Simulation summary

[r²SCAN+rVV10] Cu(NH3)2Br (space group C2/c): effective mass of holes in the c direction = 0.46 m0, mh* (⊥ bc plane) = 2.5 m0
[r²SCAN+rVV10] sodium strontium scandium chloride (NaSrScCl6) (space group P-31c, trigonal): hole effective mass in the ab plane = 6.6 m0, effective mass of holes in the c direction = 1.1 m0
[r2SCAN] potassium calcium vanadium oxide (K3CaV2O8) (space group C2/m, monoclinic): hole eff. mass (b direction) = 3.0 m0, mh at 15° to [100] = 5.3 m0, valence-band hole effective mass at an angle of 15° to the reciprocal axis c* = 21 m0
[r2SCAN] NaAcTi2O6 (space group Imm2): effective mass of holes in the c direction = 2.1 m0, hole effective mass along a = 2.1 m0, hole eff. mass (b direction) = 2.9 m0
[r²SCAN+rVV10] K2SrCd2S4 (space group C2/m): effective mass of holes in the c direction = 0.46 m0, hole eff. mass (b direction) = 3.5 m0, mh* (⊥ bc plane) = 37 m0
[r2SCAN] Pb8Zn(BO3)6 (space group R-3, rhombohedral): hole effective mass in the ab plane = 4.8 m0, effective mass of holes in the c direction = 2.5 m0
[r2SCAN] La2ZnZrO6 (space group R-3): hole effective mass in the ab plane = 1.3 m0, effective mass of holes in the c direction = 1.5 m0
[r²SCAN+rVV10] lanthanum yttrium indium telluride (La2YIn3Te6) (space group C2/m, monoclinic): hole effective mass perpendicular to the ab plane = 0.17 m0, hole effective mass along a = 0.23 m0, hole eff. mass (b direction) = 0.23 m0
[r²SCAN+rVV10] U(C2O4)2·2H2O (space group C2/c): hole effective mass at 3° from the c axis = 20 m0
[r2SCAN] CaNbO2N (space group Pmc21, orthorhombic): effective mass of holes in the c direction = 0.40 m0, hole eff. mass (b direction) = 7.4 m0, hole effective mass along a = 9.2 m0
[r2SCAN] Ac2UAs2N2 (space group C2/m, monoclinic): hole effective mass at 8° from the c axis = 0.78 m0, hole eff. mass (b direction) = 4.6 m0, hole effective mass at 8° from the normal to the bc plane = 5.0 m0
[r²SCAN+U] Na2YMnO4 (space group C2/c): effective mass of holes at an angle of 17° to [101] = 4.3 m0, effective mass of holes at an angle of 7° to [10−1] = 13 m0, hole eff. mass (b direction) = 18 m0
[r²SCAN+rVV10] NaLi2ICl6 (space group P1, triclinic): hole effective mass at 24° from the normal to the bc plane = 1.7 m0, effective mass of holes at an angle of 8° to [111] = 6.3 m0, effective mass of holes at an angle of 20° to [01−1] = 17 m0
[r²SCAN+rVV10] Li2SnGeCl6 (space group R3, rhombohedral): hole effective mass in the ab plane = 13 m0, effective mass of holes in the c direction = 5.1 m0
[r2SCAN] Ca2CuO2I (space group R-3m): hole effective mass in the ab plane = 1.8 m0, effective mass of holes in the c direction = 3.2 m0
[r²SCAN+rVV10] C10H13NaO9 (space group P-1): effective mass of holes at an angle of 18° to [1−10] = 3.6 m0, effective mass of holes at an angle of 17° to [110] = 32 m0
[r²SCAN+rVV10] C8H16MnN8O6 (space group P21/c): hole effective mass along a = 41 m0
[r2SCAN] thallium indium sulfide (TlInS2) (space group R-3m, rhombohedral): hole effective mass in the ab plane = 1.9 m0, effective mass of holes in the c direction = 0.15 m0
[r²SCAN+U] calcium yttrium chromium oxide (CaYCr2O8) (space group F222, orthorhombic): effective mass of holes in the c direction = 3.8 m0, hole effective mass along a = 6.8 m0, hole eff. mass (b direction) = 28 m0
[r²SCAN+rVV10] sodium lithium thorium telluride (Na3LiTh2Te6) (space group C2/m, monoclinic): effective mass of holes at an angle of 8° to [101] = 0.94 m0, hole eff. mass (b direction) = 1.6 m0, effective mass of holes at an angle of 9° to [10−1] = 1.7 m0
[r2SCAN] Rb-Cd-Pb-Sn compound Rb4Cd2PbSn (space group Amm2, orthorhombic): hole eff. mass (b direction) = 0.64 m0, hole effective mass along a = 1.3 m0, effective mass of holes in the c direction = 3.1 m0
[r2SCAN] magnesium vanadium oxide (MgV2O6) (space group C2/m, monoclinic): hole eff. mass (b direction) = 3.7 m0, valence-band hole effective mass at an angle of 15° to the reciprocal axis c* = 4.6 m0, mh at 15° to [100] = 7.7 m0
[r²SCAN+rVV10] potassium silver magnesium bromide (K3Ag3MgBr8) (space group R-3m, rhombohedral): hole effective mass in the ab plane = 2.0 m0, effective mass of holes in the c direction = 6.0 m0
[r²SCAN+rVV10] ordered KI0.5Br0.5 (space group R-3m, rhombohedral): hole effective mass in the ab plane = 1.9 m0, effective mass of holes in the c direction = 22 m0